{"compound": "amorphous In-Ga oxide (In:Ga = 1:1)", "system": "Ga atom (bonded to 4 O; 1.75 Å from the defect) at an O vacancy (charge +2; the missing O was bonded to 1 In and 2 Ga; nearest metals Ga at 1.7 Å, Ga at 1.8 Å, In at 2.1 Å, Ga at 2.9 Å and Ga at 3.2 Å)", "method": "DFT (r2SCAN)", "remark": "such values missed their lab check; a learned potential made the glass; includes a lasting rearrangement of the glass", "C_Q(⁷¹Ga) [MHz]": 17.1, "EFG asymmetry parameter η": 0.38}
{"compound": "sinoite (disilicon dinitride oxide)", "system": "chromium-for-silicon substitution (Cr_Si), charge -1, spin 3/2, about C1 symmetry, nucleus: N with 2 Si at 1.67 to 1.68 Å and 1 Cr at 1.91 Å, 1.91 Å from the atom with the most spin", "method": "DD-PBE0 on HSE06 geometries", "isotropic part of the nitrogen-14 hyperfine tensor [MHz]": -4.67, "nitrogen-14 anisotropic hyperfine parameter (A∥ − a)/2 [MHz]": 0.54, "¹⁴N quadrupole coupling constant e²qQ/h [MHz]": -1.77, "integrated spin magnetization in the atom's Voronoi volume [electrons]": 0.024}
{"compound": "amorphous indium gallium zinc oxide with an atomic ratio of In:Ga:Zn = 1:4:1", "system": "O atom (bonded to 1 Ga and 2 Zn; 3.31 Å from the defect) at an O vacancy (charge 0; the missing O was bonded to 3 Ga and 1 Zn; nearest metals Ga at 1.4 Å, Ga at 1.8 Å, Ga at 2.4 Å, Zn at 2.5 Å and Ga at 3.7 Å)", "method": "DFT (r2SCAN)", "remark": "such values missed their lab check; a learned potential made the glass", "¹⁷O QCC (C_Q) [MHz]": 4.72, "EFG asymmetry parameter η": 0.42}
{"compound": "amorphous In-Zn-O with In:Zn = 2:1", "system": "Zn atom (bonded to 4 O at 1.95 to 2.07 Å), quenched structure 4, no defects", "method": "HSE06 on r2SCAN geometries", "remark": "such values missed their lab check; a learned potential made the glass", "nuclear quadrupole coupling constant C_Q of ⁶⁷Zn [MHz]": 21.7}
{"compound": "amorphous indium gallium zinc oxide with an atomic ratio of In:Ga:Zn = 2:1:1", "system": "In atom (bonded to 4 O and 1 H; to 6 O without the defect; 1.85 Å from the defect) at an O vacancy holding one H (charge -1; as H on metal; the missing O was bonded to 3 In and 1 Zn; nearest metals Zn at 1.7 Å, In at 1.9 Å, In at 2.0 Å, In at 2.4 Å and Ga at 3.7 Å)", "method": "DFT (r2SCAN)", "remark": "such values missed their lab check, which had only other elements; a learned potential made the glass; it may ionize in a larger cell; metals trap two of the electrons, and in HSE06 such forms are almost never as stable as charge +1", "¹¹⁵In nuclear quadrupole coupling constant (C_Q) [MHz]": -103, "EFG asymmetry parameter η": 0.43}
{"compound": "hydroxylated wurtzite ZnO(0001), with 5.6 bridging OH per nm²", "system": "reaction O-SnMe3* + H2O → O-SnMe2(OH)* + CH4 (co-reactant's ligand exchange; following O-H* + SnMe4 → O-SnMe3* + CH4; the grafted Sn is bonded to one O of the surface), 1.08 nm² cell", "method": "rev-vdW-DF2//r2SCAN+rVV10", "remark": "r2SCAN+rVV10 missed its lab check on barriers; a higher saddle may lie on the way; the barrier may be largely the molecule's release from another site; the polar slab has an unscreened field; the saddle covers only a later part of the step; the saddle covers only part of the step", "reverse activation barrier measured from the adsorbed final state [eV]": 1.35}
{"compound": "excess bromine atom in a-Ru₅₀Ta₅₀", "system": "in one cell, at the highest saddle of the easiest endless path, with nearby atoms Ru 2.36, Ru 2.42, Ta 2.54, Ta 2.54, Ta 2.61, Ta 2.64 Å away", "method": "DFT (r2SCAN)", "remark": "a learned potential made the glass; no mode is imaginary here, as the unstable one also moves the host", "lowest of the three local vibrational mode (LVM) frequencies of Br in the frozen host [cm^-1]": 152, "median of the three bromine vibration frequencies in the frozen-host approximation [cm^-1]": 228, "highest of the three local vibrational mode (LVM) frequencies of Br in the frozen host [cm^-1]": 267}
{"compound": "amorphous In-Ga-Zn oxide (In:Ga:Zn = 1:2:1)", "system": "Ga atom (bonded to 4 O; 3.27 Å from the defect) at interstitial H (charge -1; as a hydroxyl; nearest metals Ga at 2.4 Å, Ga at 2.5 Å, In at 3.1 Å, Ga at 3.3 Å and Ga at 3.3 Å)", "method": "LAK on r2SCAN geometries", "remark": "such values missed their lab check; a learned potential made the glass; metals trap two of the electrons, and in HSE06 such forms are almost never as stable as charge +1; includes a lasting rearrangement of the glass", "C_Q(⁷¹Ga) [MHz]": 19.3}
{"compound": "amorphous indium gallium zinc oxide with an atomic ratio of In:Ga:Zn = 2:1:3", "system": "O atom (bonded to 3 In and 1 Zn; 2.91 Å from the defect) at an O vacancy holding one H (charge +1; as H on metal; the missing O was bonded to 3 In; nearest metals In at 2.1 Å, In at 2.2 Å, In at 2.6 Å, Ga at 2.7 Å and Ga at 3.2 Å)", "method": "HSE06 on r2SCAN geometries", "remark": "such values missed their lab check; a learned potential made the glass", "¹⁷O QCC (C_Q) [MHz]": 2.41}
{"compound": "elementary step H₂O* → OH* + H* on the Rh(111) surface precovered by 2.5 Me-amd nm⁻²", "system": "1.57 nm² cell, Me-amd: N,N'-dimethylacetamidinate", "method": "harmonic transition-state theory on rev-vdW-DF2", "remark": "this method missed its lab check on clean surfaces' barriers", "log10 of the forward rate constant in s⁻¹ at 200 °C": 3.6, "log10 of the forward rate constant in s⁻¹ at 300 °C": 4.9, "log10 of the forward rate constant in s⁻¹ at 400 °C": 5.8, "log10 of the reverse reaction rate per site in s⁻¹ at unit coverages and 300 °C": 6.1}
{"compound": "amorphous Ga-Zn-O with Ga:Zn = 1:2", "system": "O atom (bonded to 1 Ga and 2 Zn; 2.94 Å from the defect) at an O vacancy holding one H (charge +1; as H on metal; the missing O was bonded to 1 Ga and 3 Zn; nearest metals Ga at 1.7 Å, Zn at 2.2 Å, Zn at 2.3 Å, Zn at 2.6 Å and Zn at 3.4 Å)", "method": "DFT (r2SCAN)", "remark": "not checked against measurements; a learned potential made the glass; without the cell's charged background, about 0.2 eV higher per unit of positive charge; with the core hole its sign may differ", "ΔE_B(O 1s, initial state) with respect to the pristine-film O average [eV]": 0.26, "O 1s binding energy shift without final-state effects, relative to the same atom in the absence of the defect [eV]": -0.03}
{"compound": "β-Si₃N₄(0001) with a NH₂ coverage of 6.0 nm⁻² and a NH coverage of 6.0 nm⁻²", "system": "etch step (*N)2(*NH)Si(NH2) + HCl(g) → (*N)2(*NH)SiCl + NH3(g) (HCl replacing NH2), 1.50 nm² surface cell", "method": "HSE06-D3(BJ)//r2SCAN+rVV10", "remark": "r2SCAN+rVV10 missed its lab check on barriers; a higher saddle may lie on the way; the saddle covers only a later part of the step; the saddle covers only part of the step", "reverse reaction barrier with the products still adsorbed [eV]": 1.59}
{"compound": "In-O bond breaking by aqueous H₂O₂ in the In(OH)₂(H₂O)-OSi(OH)₃ cluster model of In silicate without splitting the etchant's O-O bond", "system": "3 extra explicit H2O, [etchant] = 1 M, incoming ligand coordinates to the metal first", "method": "PBE0-D3(BJ)/SMD//B3LYP-D4", "remark": "this method missed its lab check; the change with temperature is unreliable; a structure keeps a stray imaginary mode; the metal has fewer neighbors than in many solids, so may react far more easily than its film; the metal may hold too few waters; ωB97M-V's barriers on metals are below measured ones; forms with a further bridge, which can be much lower, were left out", "per-bond log10 TST rate (rate in s⁻¹) for 1 M etchant at T = 80 °C": 7.1}
{"compound": "Au(001)/w-Al₀.₆₇Sc₀.₃₃N(0001)/Au(001) capacitor in short circuit", "system": "8-cation-layer monodomain film, minority cations ordered in zigzag chains, sharp interfaces, fcc Au electrodes strained to the film lattice, layer index increasing in the direction of the polarization", "method": "r2SCAN+rVV10", "remark": "not checked against measurements", "out-of-plane polar cation–anion displacement in cation layer 7 [Å]": 0.47, "out-of-plane polar cation–anion displacement in cation layer 8 [Å]": 0.52}
{"compound": "amorphous In-Ga-Zn oxide (In:Ga:Zn = 4:1:1)", "system": "O atom (bonded to 3 In and 1 Zn; 3.44 Å from the defect) at interstitial H (charge -1; as a hydroxyl; nearest metals In at 2.6 Å, In at 2.7 Å, In at 2.7 Å, In at 3.0 Å and In at 3.1 Å)", "method": "DFT (r2SCAN)", "remark": "such values missed their lab check; a learned potential made the glass; it may ionize in a larger cell; metals trap two of the electrons, and in HSE06 such forms are almost never as stable as charge +1; the sign means little, as η is near 1", "¹⁷O QCC (C_Q) [MHz]": 1.80, "EFG asymmetry parameter η": 0.98}
{"compound": "CH₂NH₂(a) → CH₂NH(a) + H(a) on the Pt(111) facet", "method": "rev-vdW-DF2", "remark": "not checked against measurements", "surface reaction energy ΔE, each adsorbate in its own cell [eV]": 0.39}